First-principles data

Vanadium at the Cd position in chalcopyrite CdGeP2 (V doping level: 25%) was studied in PBEsol+SOC, where its net spin magnetization integrated over the cell equals 2.999 Bohr magnetons, its maximum site-projected spin moment equals 2.196 Bohr magnetons and its largest absolute orbital contribution to an atom's magnetic moment equals 0.046 Bohr magnetons. V substituting for Sn in 1T-SnSe2 (space group P-3m1) (11.1% V) was studied in rev-vdW-DF2 (remark: doubtful: the moment doesn't fit the electron count, so bands are partly filled on this k-mesh), where its net spin magnetization integrated over the cell equals 1.19 Bohr magnetons and its maximum site-projected spin moment equals 1.245 Bohr magnetons. Within r2SCAN meta-GGA, Sb at the Te position (site 2 of 2) in Zn3Cd3S4Te2 (space group P3m1) (site fraction 1/8) (remark: doubtful: the moment doesn't fit the electron count, so bands are partly filled on this k-mesh) is found to have a net spin magnetization integrated over the cell of 0.556 Bohr magnetons and a maximum site-projected spin moment of 0.141 Bohr magnetons. Within DFT (PBEsol), Bi substituting for Te in CsLaTe2 (space group R-3m) (1 in 14) is found to have a net spin magnetization integrated over the cell of 1 Bohr magnetons and a maximum site-projected spin moment of 0.387 Bohr magnetons. Within r2SCAN+rVV10, Al at the Co position in PdCo2Sc3 (space group P4/mmm) (site fraction 1/8) (remark: doubtful) is found to have a net spin magnetization integrated over the cell of 3.343 Bohr magnetons. A neutral Zn-site vacancy (next to 3 S and 1 Se) in Zn3Mg2S4Se (space group Cm) (30-atom host supercell) was studied in SOGGA11 (remark: doubtful: the moment doesn't fit the electron count, so bands are partly filled on this k-mesh), where its net spin magnetization integrated over the cell equals 1.186 Bohr magnetons and its maximum site-projected spin moment equals 0.208 Bohr magnetons. Within rVV10, P at the S position (site 1 of 2) in AsS (space group P212121) (site fraction 1/16) is found to have a net spin magnetization integrated over the cell of 1 Bohr magnetons and a maximum site-projected spin moment of 0.384 Bohr magnetons. Within BEEF-vdW, W substituting for V in sulvanite-type Cu3VTe4 (space group P-43m) (1 in 4) is found to have a net spin magnetization integrated over the cell of 1.001 Bohr magnetons and a maximum site-projected spin moment of 0.410 Bohr magnetons. A neutral Br-site vacancy (5-fold site) in Cs5Br3I2 (space group C2/m) (30-atom host supercell) was studied in DFT (PBEsol) (remark: doubtful: the moment doesn't fit the electron count, so bands are partly filled on this k-mesh), where its net spin magnetization integrated over the cell equals 0.750 Bohr magnetons and its maximum site-projected spin moment equals 0.023 Bohr magnetons. Pd substituting for Ge in α-quartz GeO2 (space group P3121) (1 in 9) was studied in r2SCAN meta-GGA, where its net spin magnetization integrated over the cell equals 2 Bohr magnetons and its maximum site-projected spin moment equals 0.794 Bohr magnetons. Within r2SCAN meta-GGA, Co at the Ag position in Sn2AgScSe4 (space group P2/m) (site fraction 1/4) is found to have a net spin magnetization integrated over the cell of 2 Bohr magnetons and a maximum site-projected spin moment of 1.913 Bohr magnetons. Within LC-ωPBE, C at the Se position in rocksalt MgSe (site fraction 1/27) is found to have a net spin magnetization integrated over the cell of 2 Bohr magnetons and a maximum site-projected spin moment of 0.714 Bohr magnetons.